| formula | case | method | remark | Fermi level depth below the valence band maximum (undoped host, rigid-band approximation, same hole concentration) [eV] | DOS at the Fermi level in the rigid-band approximation (undoped host, same hole density) [per eV per cm³] |
|---|---|---|---|---|---|
| HfS2 (P-3m1) with N on 2.08% of the S sites (6.2×10²⁰ cm⁻³) | bulk layered crystal, periodic array of neutral dopants, at the undoped r2SCAN+rVV10 lattice, no spin-orbit coupling | TASK on r²SCAN+rVV10 geometries | not checked against measurements | 0.114 | 5.5e+21 |